{"formula": "hydrogenated amorphous silicon-carbon alloy (a-SiC:H) with 42 at.% H (model composition Si40C44H60)", "case": "reaction Si-C + H2 → Si-H + H-C of one molecule with one Si-C bond, at one 1.94 Å bond picked for a low transition state, with the attacked Si bonded to 3 C and 1 Si, and the leaving C to 1 H and 3 Si at angles of 105°, 111° and 112° to the bond, with the molecule beside it, before it reacts", "xc": "r2SCAN+rVV10", "remark": "the glass is a bond-switching model", "Si(attacked)–C(leaving) distance [Å]": 1.94, "interatomic distance from the attacked Si center to the attacking H of the reacting molecule [Å]": 2.39, "distance between the attacking H of the molecule and the transferred H [Å]": 0.74, "separation between the departing carbon and the hydrogen being transferred [Å]": 3.21}
{"formula": "amorphous silicon oxycarbide with 9% C and no H (modelled as Si42C10O64)", "case": "reaction Si-C + H2 → Si-H + H-C of one molecule with one Si-C bond, at one 2.05 Å bond picked for a low transition state, with the attacked Si bonded to 2 O and 2 C, and the leaving C to 4 Si at angles of 100°, 101° and 113° to the bond, in the product", "xc": "r2SCAN+rVV10", "remark": "the glass is a bond-switching model", "Si(attacked)–C(leaving) distance [Å]": 3.34, "interatomic distance from the attacked Si center to the attacking H of the reacting molecule [Å]": 1.46, "distance between the attacking H of the molecule and the transferred H [Å]": 3.54, "separation between the departing carbon and the hydrogen being transferred [Å]": 1.10}
{"formula": "organosilicate glass (SiCOH) with CH3/Si = 2/3 (Si27C18O45H54 model)", "case": "reaction Si-CH3 + H2O → Si-OH + CH4 of one molecule with one Si-CH3 bond, before reaction, with the molecule sitting by one 1.84 Å bond taken as typical, where the attacked silicon bonds to 3 O and 1 C and the departing carbon to 3 H and 1 Si, making angles of 109°, 110° and 113° with the bond", "xc": "r2SCAN+rVV10", "remark": "the glass is a bond-switching model", "Si(attacked)–C(leaving) distance [Å]": 1.84, "distance between the attacked Si and the O of the molecule [Å]": 3.39, "internuclear distance r from the transferred H to the O of the attacking molecule [Å]": 0.97, "separation between the departing carbon and the hydrogen being transferred [Å]": 3.98}
{"formula": "hydrogenated amorphous silicon carbonitride (SiCN:H) with 21% H (modelled as Si46N32C26H28)", "case": "reaction Si-C + H2O → Si-OH + H-C of one molecule with one Si-C bond, at one 1.92 Å bond picked as typical, with the attacked Si bonded to 1 H, 1 N and 2 C, and the leaving C to 4 Si at angles of 97°, 111° and 119° to the bond, with the molecule beside it, before it reacts", "xc": "r2SCAN+rVV10", "remark": "the glass is a bond-switching model", "Si(attacked)–C(leaving) distance [Å]": 1.99, "distance between the attacked Si and the O of the molecule [Å]": 1.98, "internuclear distance r from the transferred H to the O of the attacking molecule [Å]": 1.03, "separation between the departing carbon and the hydrogen being transferred [Å]": 2.72}
{"formula": "organosilicate glass (SiCOH) with one methyl group to each Si (modelled as Si22C22O33H66)", "case": "reaction Si-CH3 + HF → Si-F + CH4 of one molecule with one Si-CH3 bond, at one 1.85 Å bond picked for a low transition state, with the attacked Si bonded to 2 O and 2 C, and the leaving C to 3 H and 1 Si at angles of 111°, 111° and 113° to the bond, with the molecule beside it, before it reacts", "xc": "r2SCAN+rVV10", "remark": "the glass is a bond-switching model", "Si(attacked)–C(leaving) distance [Å]": 1.85, "distance between the attacked Si and the F of the molecule [Å]": 3.32, "internuclear distance r from the transferred H to the F of the attacking molecule [Å]": 0.96, "separation between the departing carbon and the hydrogen being transferred [Å]": 3.62}
{"formula": "hydrogenated amorphous SiCN with 39 atomic percent hydrogen (simulated as Si36N22C28H54)", "case": "reaction Si-CH3 + HCl → Si-Cl + CH4 of one molecule with one Si-CH3 bond, before reaction, with the molecule sitting by one 1.86 Å bond taken as typical, where the attacked silicon bonds to 2 N and 2 C and the departing carbon to 3 H and 1 Si, making angles of 110°, 110° and 113° with the bond", "xc": "r2SCAN+rVV10", "remark": "the glass is a bond-switching model", "Si(attacked)–C(leaving) distance [Å]": 1.86, "distance between the attacked Si and the Cl of the molecule [Å]": 4.54, "internuclear distance r from the transferred H to the Cl of the attacking molecule [Å]": 1.30, "separation between the departing carbon and the hydrogen being transferred [Å]": 3.07}
{"formula": "carbon-bridged OSG (SiCOH) with bridging CH2:O = 1:3 (model Si32C16O48H32)", "case": "reaction Si-C + HF → Si-F + H-C of one molecule with one Si-C bond, product configuration for a single 1.86 Å bond chosen for a low saddle-point energy, initial neighbours 2 O and 2 C for the attacked Si, 2 H and 2 Si for the leaving C, angles to the bond at the latter 105°, 106° and 126°", "xc": "r2SCAN+rVV10", "remark": "the glass is a bond-switching model", "Si(attacked)–C(leaving) distance [Å]": 3.40, "distance between the attacked Si and the F of the molecule [Å]": 1.60, "internuclear distance r from the transferred H to the F of the attacking molecule [Å]": 2.37, "separation between the departing carbon and the hydrogen being transferred [Å]": 1.09}
{"formula": "amorphous SiOCN with 11% H (modelled as Si40O40N18C10H14)", "case": "reaction Si-C + H2O → Si-OH + H-C of one molecule with one Si-C bond, at one 1.98 Å bond picked for a low transition state, with the attacked Si bonded to 3 O and 1 C, and the leaving C to 2 H and 2 Si at angles of 101°, 102° and 140° to the bond, with the molecule beside it, before it reacts", "xc": "r2SCAN+rVV10", "remark": "the glass is a bond-switching model", "Si(attacked)–C(leaving) distance [Å]": 2.06, "distance between the attacked Si and the O of the molecule [Å]": 1.84, "internuclear distance r from the transferred H to the O of the attacking molecule [Å]": 0.98, "separation between the departing carbon and the hydrogen being transferred [Å]": 2.26}
{"formula": "SiBCN glass (H atomic fraction 8%, model stoichiometry Si28B24N54C8H10)", "case": "reaction Si-C + H2O → Si-OH + H-C of one molecule with one Si-C bond, at one 2.01 Å bond picked as typical, with the attacked Si bonded to 2 N and 2 C, and the leaving C to 4 Si at angles of 91°, 115° and 117° to the bond, in the product", "xc": "r2SCAN+rVV10", "remark": "the glass is a bond-switching model; other bonds change too", "Si(attacked)–C(leaving) distance [Å]": 3.19, "distance between the attacked Si and the O of the molecule [Å]": 1.67, "internuclear distance r from the transferred H to the O of the attacking molecule [Å]": 2.08, "separation between the departing carbon and the hydrogen being transferred [Å]": 1.09}